DFT results

formula & symmetry & functional & undoped conductivity over relaxation time (a, 900 K) [×10¹⁸ per Ω m s] & undoped conductivity over relaxation time (c, 900 K) [×10¹⁸ per Ω m s] \\
\hline
Al₄ZnAs₄Se & No. 160 & r2SCAN+SOC & 0.00018 & 6.3e-05 \\